[HSE] HfZrO4 in Pc, N on O's site next to Sr on Hf's site, an ordered alloy, in its lowest form at each charge (remark: the supercell may bias an open shell's anisotropy; not checked against measurements): ε(+1/0) − E_VBM at ΔV/V = -1.5% (hydrostatic) = 2.218 eV, ε(+1/0) − E_VBM at ΔV/V = +1.5% (hydrostatic) = 2.144 eV, ε(+1/0) − E_VBM at -2% biaxial (001) strain = 2.295 eV, ε(+1/0) − E_VBM at +2% biaxial (001) strain = 2.092 eV, Fermi level above EV at which the stable charge state changes between +1 and 0, at -1% strain under uniaxial stress along [100] = 2.176 eV, Fermi level above EV at which the stable charge state changes between +1 and 0, at +1% strain under uniaxial stress along [100] = 2.181 eV
[DD-PBE0 on r²SCAN geometries] an extra Ir atom in densified amorphous SiO2, Fermi level at mid-gap (remark: not checked against measurements; the glass is a bond-switching model): energetically favoured charge state = 0.00 e
[r²SCAN] am-Ga₂O₃, Ga atom (bonded to 5 O; to 4 O without the defect; 2.87 Å from the defect) at an O vacancy holding two H (charge +2; as one H on metal and a hydroxyl; the missing O was bonded to 3 Ga; nearest metals Ga at 1.8 Å, Ga at 1.8 Å, Ga at 2.3 Å, Ga at 2.9 Å and Ga at 3.3 Å) (remark: not checked against measurements; a learned potential made the glass; without the cell's charged background, about 0.2 eV higher per unit of positive charge; with the core hole its sign may differ): initial-state Ga 1s core-level binding energy shift relative to the Ga average in the defect-free film = 0.05 eV, Ga 1s BE shift (initial state only, same atom, defective minus pristine) = -0.09 eV
[ωB97M-V/SMD//B3LYP-D4] H₃PO₄-mediated Si–O bond scission in the SiO₂ model cluster SiF₃-OSiF₃ in water, extra explicit waters: 3, etchant: 1 M, mechanism: associative (remark: this method missed its lab check): product complex (PC) electronic energy relative to infinitely separated reactants = -54.5 kJ/mol